Simulation summary

When the vapor-phase ligand metathesis of SiH3Br with AlH3 giving SiH4 and AlH2Br is calculated with transition-state theory with Eckart tunneling on CCSD(T)//ωB97X-D3(BJ) (remark: not checked against measurements; overstated, as the saddle lies below the reactants; its basis overbinds saddles with such heavy atoms, so the barrier is probably too low), the base-10 logarithm of the limiting high-pressure rate constant k_∞ in cm³ molecule⁻¹ s⁻¹ at 100 °C is -13.9, the base-10 logarithm of the limiting high-pressure rate constant k_∞ in cm³ molecule⁻¹ s⁻¹ at 200 °C is -13.6, the base-10 logarithm of the limiting high-pressure rate constant k_∞ in cm³ molecule⁻¹ s⁻¹ at 300 °C is -13.4 and the base-10 logarithm of the limiting high-pressure rate constant k_∞ in cm³ molecule⁻¹ s⁻¹ at 400 °C is -13.2.